Formula & Space group & Functional & Compression modulus [GPa] \\
\hline
trigonal Ba1 O6 Pd2 Ra1 & No. 156 & hybrid DFT (HSE06) & 66 \\
tetragonal As1 Ga2 In1 P2 & No. 119 & DFT (PBEsol) & 73 \\
triclinic Mg1 Pb1 S1 Se1 & No. 1 & PET-MAD-S 1.6 (machine-learned potential) & 31 \\
tetragonal Ag1 Al6 Co4 Rh1 & No. 139 & PET-OMat-S (machine-learned potential) & 160 \\